First-principles data

AM05 gives Nb₂Pt₃ (space group I4/mmm, #139) a volume of 16.2 A^3/atom.